Calculated properties

1. N on O's site near the interface of amorphous Al2O3 on bixbyite In2O3(001), 2.5 Å into the bixbyite In2O3 from interface 1: HISS (remark: one site in one model; shallow levels aren't counted) stable charge state with the Fermi level at the valence band maximum of bixbyite In2O3 3 e, stable charge state with the Fermi level at the conduction band minimum of bixbyite In2O3 -1 e